DFT results

formula & symmetry & case & functional & remark & result \\
\hline
Bi$_{2}$Mg$_{2}$Sr & I4/mmm, #139 & - & PBEsol+D3(BJ) & - & formation energy -0.57 eV/atom \\
Sc2AlGaN4 & C2/m & - & HSE06 & - & bulk modulus 236 GPa \\
AgBa$_{2}$AsO$_{6}$ & I4/m, #87 & - & HISS & - & theoretical band gap 2.11 eV \\
HfMoGa & P4/nmm & - & r²SCAN & - & volume 17.4 Å³/atom \\
K2NiF4-type ZnRb$_{2}$F$_{4}$ & - & - & HSE06 & - & formation energy -2.72 eV/atom \\
3C-SiC & F$\bar{4}$3m, #216 & +3% biaxial strain in the (111) plane & GAM & - & energy relative to the unstrained cell 31.12 meV/atom; mean in-plane stress, positive in tension 15.59 GPa \\
Pb$_{4}$S$_{2}$SeTe & C2/m, #12 & - & LDA & doubtful: it includes the strain energy of another functional's geometry & formation energy -0.50 eV/atom \\
ordered NiTe$_{0.25}$S$_{0.75}$ & Pm, #6 & -0.75% uniaxial strain along [100] & rVV10 & - & lowest optical phonon at the zone centre (negative if imaginary) 69.21 cm⁻¹ \\